DFT results

DFT-r2SCAN predicts that Ru2Ta (space group P6422, No. 181) has a lattice constant a of 4.828 Å, a lattice constant c of 6.811 Å, a density of 13.88 g/cm³ and a mean distance to the nearest neighbour of 2.651 Å.
DFT-r2SCAN gives V4Cu (space group Fmmm) (at 12 GPa) a lattice constant a of 3.015 Å, a lattice constant b of 3.826 Å, a lattice constant c of 21.03 Å, a density of 7.317 g/cm³, a mean distance to the nearest neighbour of 2.436 Å and a mean distance from the Cu site to its 8 nearest neighbours of 2.494 Å.
r2SCAN+rVV10 gives PtNbSe2Te2 (space group P-3m1, No. 164) a lattice constant a of 3.711 Å, a lattice constant c of 12.27 Å, a density of 7.955 g/cm³ and a mean distance to the nearest neighbour of 2.657 Å.
DFT-HSE06 predicts that Cd3Mg2S5 (space group I-4m2, No. 119) has a lattice constant a of 4.104 Å, a lattice constant c of 28.88 Å, a density of 3.729 g/cm³ and a mean distance to the nearest neighbour of 2.491 Å.
DFT-r2SCAN gives Al8PAs3Sb4 (space group C2, No. 5) a lattice constant a of 8.354 Å, a lattice constant b of 11.75 Å, a lattice constant c of 8.359 Å, a density of 3.881 g/cm³, a mean distance to the nearest neighbour of 2.495 Å and a β of the conventional cell of 90.00 °.
DFT-r2SCAN predicts that AlIn6Sb7 (space group R3m, No. 160) (uniaxial [1-100] strain of -0.75%) has a lattice constant a of 4.577 Å, a lattice constant c of 78.91 Å, a density of 5.429 g/cm³, a mean distance to the nearest neighbour of 2.794 Å, a shortest distance from In to its first shell of neighbours of 2.818 Å and a longest distance from In to its first shell of neighbours of 2.847 Å.
r2SCAN+rVV10 predicts that NbZrSe4 (space group P2/m, No. 10) has a lattice constant a of 6.213 Å, a lattice constant b of 3.624 Å, a lattice constant c of 6.310 Å, a density of 5.844 g/cm³, a mean distance to the nearest neighbour of 2.627 Å and a β of the conventional cell of 90.21 °.
DFT-HSE06 predicts that CsTaCl6 (space group F-43m) (remark: doubtful) has a lattice constant a of 10.62 Å.
DFT-HSE06 gives PbSbSe2I (space group C2/m) a lattice constant a of 14.51 Å, a lattice constant b of 4.193 Å, a lattice constant c of 10.94 Å, a density of 6.129 g/cm³, a mean distance to the nearest neighbour of 2.851 Å and a β of the conventional cell of 92.66 °.
DFT-r2SCAN gives Cu4ZnHgSn2Se4Te4 (space group Amm2) a lattice constant a of 8.509 Å, a lattice constant b of 8.443 Å, a lattice constant c of 11.87 Å, a density of 6.167 g/cm³ and a mean distance to the nearest neighbour of 2.515 Å.
DFT-PBEsol predicts that Al2Ru2Ce2C (space group C2/m, No. 12) (uniaxial [100] strain of -0.5%) has a lattice constant a of 10.71 Å, a lattice constant b of 4.251 Å, a lattice constant c of 7.076 Å, a density of 7.151 g/cm³, a mean distance to the nearest neighbour of 2.274 Å and a shortest distance from Al to its first shell of neighbours of 2.459 Å.
DFT-r2SCAN gives Al3Co2RhHf3 (space group P-62m, No. 189) a lattice constant a of 6.984 Å, a lattice constant c of 3.355 Å, a density of 9.809 g/cm³ and a mean distance to the nearest neighbour of 2.586 Å.